1. orthorhombic WO3 (space group Pbcn): r²SCAN+SOC (remark: doubtful: the result may have an error that comes from the set-up or the analysis) directional harmonic mean hole mass ⟨1/mh*⟩⁻¹ 1.942 m0
2. Y8AsP3Sb4 (space group I4/mmm): r²SCAN+SOC density of states within about 0.4 eV of the Fermi energy 0.101 states/eV per atom
3. KGaTe2 (space group Cccm): HSEsol electron band mass 0.90 m0
4. PdNiCuSn (space group Pmmm): DFT (r2SCAN) volume per atom 14.2 Å3/atom